Simulation summary

r2SCAN on HSE06 geometries predicts that substitutional Zr on the Al site next to substitutional Ge on the Al site in sapphire (Al2O3) (charge +1, spin 1/2, about C3 symmetry, nucleus: O with 1 Ge at 1.82 Å and 3 Al at 1.88 to 2.06 Å, 1.82 Å from the atom with the most spin, mean of 3 alike) (remark: this charge is never the stable one; in a test radical the isotropic part was over 25% off the all-electron value) has an isotropic ¹⁷O hyperfine constant A_iso of -52.7 MHz and a uniaxial hyperfine constant b of the oxygen-17 nucleus (A∥ = a + 2b) of -9.09 MHz.

r2SCAN on r2SCAN+rVV10 geometries gives a surface O atom (bonded to H and Hf, and to Sn of the adsorbate; level with the adsorbate-free surface's top heavy atom; one of 2 alike) beside intact adsorbed SnCl4 on amorphous HfO2 surface with OH at an areal density of 6.7 nm⁻² (surface coverage 0.84 nm⁻²) (remark: one small patch, and a learned potential made the glass) a net Bader charge of the oxygen atom in the ground state of -1.28 e and a q_Bader(O) with the core hole (hole charge included) of -0.87 e.

transition-state theory on PBEsol with r2SCAN+rVV10's prefactor predicts that a single Mg adatom on Pt(100) (remark: the same calculation in r2SCAN+rVV10 missed its lab check on barriers; the prefactor is assumed, and may be tenfold off) has a single-path rate of place exchange between adatom and surface atom at 25 °C of 1.2e-06 s⁻¹, a single-path rate of place exchange between adatom and surface atom at 100 °C of 0.0069 s⁻¹, a single-path rate of place exchange between adatom and surface atom at 250 °C of 130 s⁻¹ and a single-path rate of place exchange between adatom and surface atom at 400 °C of 30000 s⁻¹.

r2SCAN+rVV10 gives the reaction Mg-O + HCl → Mg-Cl + H-O of one molecule with one Mg-O bond in MgSiO3 in the amorphous state (at a representative 2.35 Å Mg–O bond, with the attacked Mg coordinated by 6 O, and the leaving O by 1 Si and 3 Mg at 79°, 113° and 126° to that bond) (remark: a learned potential made the glass) a calculated E_g (Γ point, unreacted cell without the molecule) of 4.46 eV.

ωB97M-V//ωB97X-D3(BJ) predicts that gas-phase ligand exchange between ZrCl4 and SiF4 to form ZrCl3F and SiClF3 (remark: not checked against measurements; part of the path wasn't followed, so the barrier may be higher) has an activation enthalpy ΔH‡ at 298 K relative to separated reactants (singlet pathway) of 61.6 kJ mol⁻¹.

r2SCAN on r2SCAN+rVV10 geometries predicts that a Cl atom (bonded to Hf, and to Si of the surface; one of 2 alike) of intact adsorbed HfCl4 on clean p(2×2)-reconstructed Si0.5Ge0.5(100) surface with asymmetric dimers (surface coverage 0.82 nm⁻²) (remark: one random arrangement of the alloy) has a net Bader charge of the chlorine atom in the ground state of -0.69 e, a q_Bader(Cl) with the core hole (hole charge included) of -0.04 e and an increase in the adsorbate's Bader electron population with the core hole (an overestimate of the charge transfer) of 0.26.

DD-RSH-CAM predicts that substitutional Ce on the Al site in ScAl7N8 in Cm (alloy with ordered site occupancy, 2a crystallographic site with 4 adjacent nitrogen atoms, 1.91 Å away on average) (remark: this charge state isn't settled) has a d_min(Ce–N), q = +2 of 2.08 Å, a displacement of Ce from the lattice site in charge state +2 of 0.15 Å, a d_min(Ce–N), q = +1 of 2.12 Å, a displacement of Ce from the lattice site in charge state +1 of 0.04 Å, a d_min(Ce–N), q = 0 of 2.23 Å and a displacement of Ce from the lattice site in charge state 0 of 0.03 Å.

transition-state theory with Eckart tunneling on PBE0-D3(BJ)//ωB97X-D3(BJ) gives the gas-phase protolysis W((CH3)3CN)2(N(CH3)2)2 + N2H4 → W((CH3)3CN)2(N(CH3)2)(NH2NH) + HN(CH3)2 (remark: the same calculation in ωB97M-V missed its lab check on rates) a log₁₀ of the second-order rate constant (cm³ molecule⁻¹ s⁻¹) in the infinite-pressure limit at 100 °C of -20.2, a log₁₀ of the second-order rate constant (cm³ molecule⁻¹ s⁻¹) in the infinite-pressure limit at 200 °C of -19.3, a log₁₀ of the second-order rate constant (cm³ molecule⁻¹ s⁻¹) in the infinite-pressure limit at 300 °C of -18.6 and a log₁₀ of the second-order rate constant (cm³ molecule⁻¹ s⁻¹) in the infinite-pressure limit at 400 °C of -18.1.

DFT (PBEsol) predicts that zinc- and zirconium-codoped wurtzite GaN, with 8.33% and 8.33% of cation sites occupied, respectively ((0001) film with ε_xx = ε_yy = +2% in the film plane, one Ga40Zn4Zr4N48 SQS supercell, all dipoles reversed together via the layered hexagonal structure) (remark: not checked against measurements) has an energy barrier for polarization reversal of 337.9 meV per formula unit, an energy of the switched state relative to the initial state, with the dopant sites unchanged of -2.1 meV per formula unit and a half the switched polarization along c of 118.1 μC/cm2.

r2SCAN on r2SCAN+rVV10 geometries gives the reaction In-O + H2 → In-H + H-O of one molecule with one In-O bond in InGaZnO4 in the amorphous state (one 2.18 Å bond picked as representative, attacked In with 5 O and leaving O with 1 Ga + 1 Zn + 1 In at 114°/126° to the bond) (remark: not checked against measurements; a learned potential made the glass; the search is unsure in glasses with a metal) an energy of the pre-reaction complex relative to the gas-phase molecule and the bare glass of 1.27 eV.

hybrid DFT (HSE06) gives Y on Hf's site next to a vacancy of O in HfZrO4 in Pc (polar orthorhombic phase, Hf and Zr in alternate (001) planes, charge 0, spin 1/2, on the O site with 2 Hf and 1 Zr at a mean 2.11 Å, about C1 symmetry, nucleus: Zr with 7 O at 2.04 to 2.28 Å, 3.54 Å from the atom with the most spin) (remark: the isotropic part is numerically unsure by about 3 MHz; the isotropic part lacks core polarization) an isotropic component of the ⁹¹Zr hyperfine tensor of -12.9 MHz.

DFT (PBEsol) gives the band of the antisymmetric C-H stretch of CH3 bonded to N (2 modes per cell) at the reacting site after the step SiMe3(NMe2) → SiMe3* + NMe2* on clean Cu(100) surface (slab model with a cell area of 1.0 nm²) (remark: such values missed their lab check in r2SCAN+rVV10; the product may have lower forms) an intensity-weighted harmonic frequency ΣI_iω_i/ΣI_i of 2926 cm^-1.

binary-encounter-Bethe (BEB) theory on G0W0 levels//ωB97X-D3(BJ) predicts that gaseous GeCl(OH)3 (name: chlorotrihydroxygermane) (remark: not checked against measurements) has an electron collisional ionisation rate coefficient in a Maxwellian plasma with kT_e = 2 eV of 1.2e-16 m³/s, an electron collisional ionisation rate coefficient in a Maxwellian plasma with kT_e = 3 eV of 1.4e-15 m³/s, an electron collisional ionisation rate coefficient in a Maxwellian plasma with kT_e = 5 eV of 1.1e-14 m³/s and an electron collisional ionisation rate coefficient in a Maxwellian plasma with kT_e = 10 eV of 6.9e-14 m³/s.

binary-encounter-Bethe (BEB) theory on G0W0 levels//ωB97X-D3(BJ) gives gaseous InCl(OEt) (name: chloro(ethoxo)indium) (remark: not checked against measurements) an electron collisional ionisation rate coefficient in a Maxwellian plasma with kT_e = 2 eV of 4.2e-16 m³/s, an electron collisional ionisation rate coefficient in a Maxwellian plasma with kT_e = 3 eV of 3.4e-15 m³/s, an electron collisional ionisation rate coefficient in a Maxwellian plasma with kT_e = 5 eV of 2.1e-14 m³/s and an electron collisional ionisation rate coefficient in a Maxwellian plasma with kT_e = 10 eV of 1.1e-13 m³/s.

ωB97X-D3(BJ) predicts that the transition state of the gas-phase reaction Hf(CH3)2Cp2 + Si(OH)3(Si(OH)3) → Hf(Si(OH)3)(CH3)Cp2 + Si(OH)3(CH3) (singlet path, step 1 of 2; second reactant: a molecular model of an oxygen vacancy, which is an Si-Si bond; surface modeled: silica) (remark: another of the model's groups binds in the highest saddle, which may lie too low) has a Hf–C separation for the bond that undergoes scission in the reaction of 2.56 Å, a Mayer bond order of the reaction's scissile Hf–C bond of 0.56, an interatomic distance for the Si–Si bond that undergoes cleavage of 2.32 Å, a Mayer index for the Si–Si bond that undergoes scission of 0.90, a separation of the hafnium and silicon atoms between which the reaction forms a bond of 3.32 Å and a Mayer bond order of the Hf–Si bond formed in the reaction of 0.06.

r2SCAN-D4//ωB97X-D3(BJ) predicts that the reaction of BBr3 with CH3C(O)OH to form BBr2OC(CH3)(O) and HBr in the gas phase (remark: the same calculation in ωB97M-V missed its lab check on activation energies; the saddle lies below the separated products) has a 298 K activation enthalpy for the singlet channel measured from the separated-reactant asymptote of -37.2 kJ mol⁻¹.

DD-PBE0 on r2SCAN geometries predicts that an additional magnesium atom in the amorphous WO3 matrix (E_F halfway between the valence and conduction band edges) (remark: not checked against measurements; a learned potential made the glass) has a q of the most stable charge state of 2 e.

hybrid DFT (HSE06) predicts that substitutional Ta on the Zr site next to substitutional Cl on the O site in monoclinic ZrO2 (charge +1, spin 1/2, on the O site with 3 Zr at a mean 2.09 Å, about C1 symmetry, nucleus: O with 2 Zr at 2.08 to 2.11 Å and 1 Ta at 2.10 Å, 2.1 Å from the atom with the most spin) has a smallest-magnitude principal value of the ¹⁷O hyperfine tensor of 6.41 MHz, an oxygen-17 hyperfine interaction tensor eigenvalue with the middle absolute value of -7.56 MHz, a largest-magnitude principal value of the ¹⁷O hyperfine tensor of 7.90 MHz and a core-polarization contribution to the ¹⁷O isotropic hyperfine coupling constant of 2.17 MHz.

rev-vdW-DF2 predicts that CH3CH(CH3)OH* dissociation to CH3CH(CH3)O* and H* on Ru(0001) with 1.9 preadsorbed methylcyclopentadienyl groups per nm² (periodic surface cell of 1.59 square nanometres) (remark: this method missed its lab check on clean surfaces' barriers; the clean surface's cell may differ in width) has a ΔE_TS relative to the clean surface (gas-phase reference for both) of 0.01 eV.

DD-r2SCAN gives N on O's site next to Ti on Hf's site in HfSiO4 in I41/amd (in its lowest form at each charge) (remark: its two charges lie on unlike sites or axes; not checked against measurements) a (1+/0) CTL above the VBM of 2.28 eV, a ∂(ε(+1/0) − E_VBM)/∂P of -5 meV/GPa and a ∂(E_CBM − ε(+1/0))/∂P of 30 meV/GPa.

HSE06-D3(BJ)//r2SCAN+rVV10 predicts that the ligand transfer F* + AlCl(CH3)2 → Cl* + AlF(CH3)2, which hands Cl to a top In atom (originally bonded to 6 F; already with 1 Cl in place of as many F) on InF3(01-12) slab (in-plane supercell area: 1.17 nm2) (remark: r2SCAN+rVV10 missed its lab check on barriers; a barrierless path may exist; a higher saddle may lie on the way; a lower path may exist; a more strongly bound state lies off this path; other bonds change too; the barrier may be largely the molecule's release from another site) has an overall barrier including desorption (largest rise from any state to a later one) of 2.26 eV.

r2SCAN-D4/SMD//B3LYP-D4 gives acid-promoted hydrolysis of the Nb–N linkage in NbO(OH)2-NHNbO(OH)2, a molecular model of surface-oxidised niobium nitride, by H3O⁺ in the aqueous phase (with 3 extra water molecules treated explicitly, 1 mol L⁻¹ etchant, via hydrolysis) (remark: this method missed its lab check; the metal has fewer neighbors than in many solids, so may react far more easily than its film; the metal may hold too few waters; ωB97M-V's barriers on metals are below measured ones; forms with a further bridge, which can be much lower, were left out) an effective activation Gibbs energy at 25 °C (maximum rise above the lowest preceding minimum, reactants included) of 25.1 kJ mol⁻¹ and a base-10 logarithm of the per-bond Eyring rate in s⁻¹ at 25 °C and an etchant concentration of 1 mol L⁻¹ of 8.4.

DFT (r2SCAN) predicts that a Zn atom (bonded to 4 O; 1.99 Å from the defect) at an O vacancy (charge 0; the missing O was bonded to 1 Ga and 3 Zn; nearest metals Zn at 1.5 Å, Ga at 1.6 Å, Zn at 2.0 Å, Zn at 2.7 Å and Zn at 3.5 Å) in a-InGaZnO (In:Ga:Zn = 1:3:6) (remark: not checked against measurements; a learned potential made the glass; with the core hole its sign may differ) has an initial-state Zn 1s core-level shift (CLS) from the mean Zn binding energy in the defect-free film of 0.71 eV and an initial-state Zn 1s core-level shift (CLS) from the same atom's binding energy in the pristine structure of 0.33 eV.

rev-vdW-DF2 on r2SCAN+rVV10 geometries predicts that the reaction Si-CH3 + CH3OH → Si-OCH3 + CH4 of one molecule with one Si-CH3 bond in p-OSG (SiCOH) with 2 CH3 per 3 Si (cell composition Si27C18O45H54) (for one 1.84 Å Si–C bond selected for low transition-state energy, attacked Si coordinated by 3 O and 1 C, leaving C by 3 H and 1 Si, at 111°, 111° and 112° to the breaking bond) (remark: barely checked against measurements; the glass is a bond-switching model; probably about 0.2 eV too low, to judge by coupled cluster on molecules) has an energy of the transition state with respect to the separated reactants (free molecule and glass) of 1.45 eV and a barrier height from the molecule's lowest-energy configuration adjacent to the bond of 2.01 eV.